formula, symmetry, theory, result
orthorhombic LaMg₂VN₄, "Pmn2₁, no. 31", r²SCAN, N 2p orbital occupancy per atom 4.3; band center ε_2p − E_VBM of occupied N states -1.93 eV
orthorhombic Zr₂Cu₂Si₃, "Cmcm, no. 63", r²SCAN, real dielectric function ε_1(633 nm) 8.6; imaginary relative permittivity (2nk) at 633 nm 23
AmVS3, Pnma, HSE06, theoretical lowest direct bandgap 0.48 eV
cubic magnesium sulfide, "Pm3̄n, no. 223", HSE06, theoretical lowest direct bandgap 4.09 eV; theoretical band gap with SOC 4.08 eV